DFT results

With r2SCAN meta-GGA, we obtain for CsMo₂O₆ in Cmmm an average volume per atom of 15.1 Å³ per atom.
With r2SCAN meta-GGA, we obtain for GeO₆Zr₂ in C2/c an average volume per atom of 10.9 Å³ per atom.
Calculations on ordered Ga₀.₅Al₁.₅O₃ in R3̄ with r2SCAN meta-GGA yield an enthalpy of formation of -2.99 eV per atom.
With r²SCAN+rVV10, we obtain for Bi₈Mo₇S₁₄Se₁₂ in R3 an average volume per atom of 24.6 Å³ per atom.
Calculations on half-Heusler titanium nickel stannide with r2SCAN meta-GGA yield a magnetization M of 0.00 μB/atom.
Calculations on AlC₂ClTi₄ in P6₃/mmc with r2SCAN meta-GGA yield an enthalpy of formation of -0.95 eV per atom.
Calculations on Co₂GaGe₂ in P3̄m1 with GGA-PBEsol yield a shear modulus of 65 GPa and an E of 172 GPa.
Calculations on As₂BaBe₂ in I4/mcm with r²SCAN+rVV10 yield an average volume per atom of 23.2 Å³ per atom.
Calculations on AlF₅Mg in C2/c with evGW0 from r²SCAN yield an E_g^dir (evGW₀) of 13.07 eV.
With r2SCAN meta-GGA, we obtain for BaFeGe₂Mn₄Sb in P4mm a density ρ of 6.30 g cm⁻³, a decomposition energy (negative if stable) of 70 meV/atom, an energy of cohesion of 3.67 eV per atom and a N(E_F) of 0.20 per eV per atom.
Calculations on ordered CdTe₀.₅S₀.₅ in P4̄m2 with r²SCAN+rVV10 yield a K_0 of 51 GPa.
With r²SCAN+rVV10, we obtain for Na2Th3Ge3 in P63/mcm a shear modulus of 38 GPa and an E of 95 GPa.
Calculations on (CO2)(TeF6) in P2/m with r²SCAN+rVV10 yield an E_ST (hole) of 0.37 eV and a STH level depth of 1.21 eV.
With r2SCAN meta-GGA, we obtain for KScF₄ (potassium scandium tetrafluoride) in Cmcm a magnetization M of 0.00 μB/atom.
With HSE06+D3, we obtain for BaIn₂S₄Se₂Si in P3₁ an enthalpy of formation of -1.10 eV per atom.
Calculations on H₅Lu₄NO₂ in P4̄2m with r2SCAN meta-GGA yield a shear modulus of 73 GPa and an E of 183 GPa.
With r²SCAN+D4, we obtain for a neutral vacant Se site (Va_Se) in 2H beta-gallium monoselenide a vacancy-induced change in total magnetic moment of 0.00 Bohr magnetons.
With r2SCAN meta-GGA, we obtain for the ordered Cs₂Li₂CuGaSe₂.₅S₁.₅(131̄) surface in C2 an E_surf of 0.38 J/m^2.
With HSE06 with spin-orbit coupling, we obtain for PdSrTe in P2₁3 a minimum direct gap minus fundamental gap from HSE06 with spin-orbit coupling of 0.00 eV and an E_g(HSE06) − E_g(HSE06+SOC) of 0.14 eV.
Calculations on Ta2NbN3 in P-6 with r2SCAN meta-GGA yield a magnetization M of 0.00 μB/atom.
With r²SCAN+D4, we obtain for Sc₂S₃ (discandium trisulfide) in R3̄m a K_0 of 37 GPa.
Calculations on a N-for-O substitution (N_O) in La₂O₇Pt₂ in Fd3̄m with the study of a defect (r²SCAN, along one configuration coordinate) yield a RT width of the acceptor PL band of 0.38 eV and a defect electron-phonon coupling strength (Huang-Rhys S) of 7.1.
Calculations on Hf₂O₅Tl₂ in P1̄ with HSE06 hybrid DFT yield a calculated bandgap energy of 2.27 eV.
Calculations on CsGe₃Ni₃ in P3̄m1 with r²SCAN+rVV10 yield an enthalpy of formation of -0.20 eV per atom.
With the study of a defect (r²SCAN+rVV10, against HSE06's band edges), we obtain for a Be-for-Al substitution (Be_Al) in Al₆As₄Se₄Zn in P4̄2₁m an E_f(defect) at E_F = (E_V + E_C)/2 for the most favorable chemical potentials of 0.52 eV.
With r2SCAN meta-GGA, we obtain for the C₃Ge₂N₆(0001) surface in R3̄c an E_surf of 0.32 J/m^2.
With r2SCAN meta-GGA, we obtain for RbY4Ge5 in Cmcm an enthalpy of formation of -0.80 eV per atom.
With r2SCAN meta-GGA, we obtain for Ca₃Os₄Si₄ in I4/mmm a K_0 of 86 GPa.
With r2SCAN meta-GGA, we obtain for C₃Mo₄ in P6₃/mmc (spin-unpolarized) an enthalpy of formation of -0.06 eV per atom.
Calculations on BiSc6Se4 in Cmcm with r2SCAN meta-GGA yield an enthalpy of formation of -1.47 eV per atom.
With HSE06 hybrid DFT, we obtain for AsRuTe in P2₁/c a calculated bandgap energy of 1.66 eV.
Calculations on Cu₃HgI₃Te in R3m with r2SCAN meta-GGA yield an enthalpy of formation of -0.17 eV per atom.